Crystal, Space group, System, Theory, Remark, Result
monoclinic aluminum niobate, "C2/m, No. 12", "ε_[010] = +0.8%, uniaxial", r²SCAN+rVV10, doubtful, directionally averaged hole effective mass (harmonic mean) 2.974 m_e
Fe5MnPt6, Immm, -, r2SCAN, not the ground state, DOS near EF (about ±0.4 eV) 0.564 states/eV per atom; spin polarisation in the vicinity of the Fermi level -50.98 %; largest local magnetic moment (spin contribution) 4.020 Bohr magnetons
triclinic C2H6N10O2, "P-1, No. 2", -, HSE06+D3, -, theoretical band gap 4.7 eV
tetragonal Cd4CuO5, "I4/m, No. 87", -, SCAN+rVV10, -, magnetic moment 0.1 μB/atom